| Compound | Case | Theory | Remark | Ground-state Bader charge of N [e] |
|---|---|---|---|---|
| bare Pnma-NiSi(010) (shortest cell edge along b) | N atom (in C3H10AlN; bonded to 3 C and Al) of reacted AlH3(NMe3) (split into C3H11AlN (on Ni and Si) and H (on Si)), θ = 0.89 nm⁻² | r²SCAN on r²SCAN+rVV10 geometries | the thin slab distorts; the surface is metastable, as it has a lower form; other products may be lower | -1.27 |